Computed values

HISS + transition-state theory with a kT/h prefactor gives missing O atom near the interface of amorphous La2O3 with amorphous SiO2 (5.9 Å into the amorphous SiO2 from interface 1, total charge 0, reaction: Si-Si + H2 → Si-H + H-Si) (remark: one path at one site in one model; not checked against measurements) a lg(k_f/s⁻¹), ZPE-corrected, at 125 °C of -14.5, a lg(k_f/s⁻¹), ZPE-corrected, at 400 °C of -3.1, a zero-point-corrected log10 of the reverse reaction rate in s⁻¹ at 125 °C of -21.3 and a zero-point-corrected log10 of the reverse reaction rate in s⁻¹ at 400 °C of -7.1.
HISS + transition-state theory with a kT/h prefactor gives the dangling bond of a carbon antisite (top-layer silicon site, bonded to three carbon atoms) near the polar-face 4H-SiC–SiO2 interface of model 4 (0.9 Å into the 4H-SiC from interface 1, the Si face, (0001), of 4H-SiC against SiO2, total charge 0, reaction: C-H + NH3 → C-NH2 + H2) (remark: one path at one site in one model; the bonds that change differ from those named; not checked against measurements) a lg(k_f/s⁻¹), ZPE-corrected, at 125 °C of -34.0, a lg(k_f/s⁻¹), ZPE-corrected, at 400 °C of -14.6, a zero-point-corrected log10 of the reverse reaction rate in s⁻¹ at 125 °C of -26.6 and a zero-point-corrected log10 of the reverse reaction rate in s⁻¹ at 400 °C of -10.2.
RPBE + transition-state theory with a kT/h prefactor gives a Si dangling bond (backed by three Si, a centre of the Pb family) near the interface of SiO2 on Si0.75Ge0.25(110) strained to the silicon lattice (0.9 Å into the Si0.75Ge0.25 from interface 1, total charge 0, reaction: Si-H → bare Si + H in a nearby bond) (remark: one path at one site in one model; the same calculation in HSE06 missed its lab check) a lg(k_f/s⁻¹), ZPE-corrected, at 125 °C of -16.9, a lg(k_f/s⁻¹), ZPE-corrected, at 400 °C of -4.5, a zero-point-corrected log10 of the reverse reaction rate in s⁻¹ at 125 °C of 4.9 and a zero-point-corrected log10 of the reverse reaction rate in s⁻¹ at 400 °C of 8.4.
HISS + transition-state theory with a kT/h prefactor predicts that a threefold-coordinated Ga atom with one dangling bond and three N neighbours, near the interface between SiO2 and the polar faces of Al0.25Ga0.75N (0.6 Å into the Al0.25Ga0.75N from interface 1, the metal face, (0001), of Al0.25Ga0.75N against SiO2, total charge 0, reaction: among the atoms of Ga-H + HF, a step that breaks Ga-H and O-H and forms Al-F, Ga-O, Ga-O and H-H) (remark: one path at one site in one model; a more direct path may be much lower; may include a change elsewhere in the stack; more than one step, with one saddle converged; not checked against measurements) has a lg(k_f/s⁻¹), ZPE-corrected, at 125 °C of 2.2, a lg(k_f/s⁻¹), ZPE-corrected, at 400 °C of 6.8, a zero-point-corrected log10 of the reverse reaction rate in s⁻¹ at 125 °C of 10.8 and a zero-point-corrected log10 of the reverse reaction rate in s⁻¹ at 400 °C of 11.9.
r2SCAN+rVV10 + transition-state theory with a kT/h prefactor gives a regular Si-O bond near the interface of HfO2/nitrided SiO2 on Si(001) (1.4 Å into the amorphous SiO2 from interface 2, the first interface of SiO2 with HfO2, total charge 0, reaction: among the atoms of Si-O + a free H atom, a step that breaks Hf-O and Hf-O and forms Hf-O, Hf-O, Hf-O and O-H) (remark: one path at one site in one model; a more direct path may be much lower; the path may cross electronic states; may include a change elsewhere in the stack; not checked against measurements) a lg(k_f/s⁻¹), ZPE-corrected, at 125 °C of -2.9 and a lg(k_f/s⁻¹), ZPE-corrected, at 400 °C of 3.8.